Computed values

formula & theory & remark & adsorption energy relative to the free atom (negative = bound) [eV] \\
\hline
single gold adatom on copper (111) subjected to 1.5% in-plane biaxial compression & GGA-PBEsol & the same calculation in r2SCAN+rVV10 missed its lab check on metal adatoms & -3.271 \\
a single Cr adatom on Ag(111) & RPBE & the same calculation in r2SCAN+rVV10 missed its lab check on metal adatoms & -1.461 \\
a single Bi adatom on Rh(110) & r²SCAN+rVV10 & this method missed its lab check on metal adatoms; the slab's magnetism may be an artefact & -4.879 \\
single cobalt adatom on Al(111) whose surface layer is a quarter Ge & RPBE & the same calculation in r2SCAN+rVV10 missed its lab check on metal adatoms; the adatom is metastable, as it's lower once it enters or rearranges the surface; functionals disagree on its spin; the added element's arrangement is assumed & -3.225 \\
a single Au adatom on bare TaC(100) & r²SCAN+rVV10 & this method missed its lab check on metal adatoms & -2.892 \\
isolated Pd adatom on a 1T-PtSe₂ monolayer & HSE06+D3(BJ)//r²SCAN+rVV10 & the same calculation in r2SCAN+rVV10 missed its lab check on metal adatoms & -2.311 \\
Si_1 on Fe(100) & RPBE & not checked against measurements & -5.227 \\
Fe_1 on Ru(0001) & r²SCAN+rVV10 & this method missed its lab check on metal adatoms & -4.373 \\